compound; symmetry; functional; remark; formation energy [eV atom⁻¹]
NiAuSn4; P4/mmm, #123; SCAN; -; -0.14
MgAg2TiSe4; I-4, #82; SevenNet-0+D3(BJ) (machine-learned potential); -; -0.63
SmIr2Sn2; I4/mmm, #139; MACE-MPA-0 (machine-learned potential); -; -0.44
TaTiGe; I4/mmm, #139; DFT-HSE06; -; -0.51
PdPt5Ge3; Amm2, #38; DFT-r2SCAN; -; -0.41
BaCuGaGe2; I-4m2, #119; optPBE-vdW; -; -0.37
CaAg4P2; Cmmm, #65; vdW-DF-C09; -; -0.35
MgPb2Br5Cl; Cm, #8; SCAN+rVV10; doubtful: it includes the strain energy of another functional's geometry; -1.42
CuAg; Pmmn; DFT-PBEsol; -; 0.12
Cs2KMoI6; Fm-3m; AM05; -; -1.01
VPd2Au; P4/mmm; r2SCAN+rVV10; doubtful: it includes the strain energy of another functional's geometry; -0.22
Cs4Ca2MgZnAs4; I-42m, #121; SOGGA; -; -0.66
ZrAuHg4; P6/mmm, #191; SevenNet-l3i5 (machine-learned potential); -; 0.00
RbAuSeTe2; C2/c, #15; r2SCAN+D3(BJ)-ATM; doubtful: it includes the strain energy of another functional's geometry; -0.48
Mg2Cd3ZnTe6; C222, #21; DFT (LDA); doubtful: it includes the strain energy of another functional's geometry; -0.50
In7As2P5; R3m, #160; r2SCAN+D3(BJ)-ATM; -; -0.36